Simulation summary

Task: estimate the r2SCAN result for LuPtGe3 (lutetium platinum germanide) [I4mm].
Answer: ρ 10.22 g cm⁻³, avg. NN distance rNN 2.575 Å, a-axis length 4.424 Å, unit-cell parameter c 9.763 Å and mean Lu-site bond distance (CN = 17) 3.331 Å

Task: estimate the HSE06 result for GaSc3AlN5 (gallium scandium aluminum nitride) [P1].
Answer: ρ 3.878 g cm⁻³, avg. NN distance rNN 1.978 Å, a-axis length 4.702 Å, b-axis length 5.717 Å, unit-cell parameter c 5.769 Å and average distance between Al and its 4 nearest neighbours 1.917 Å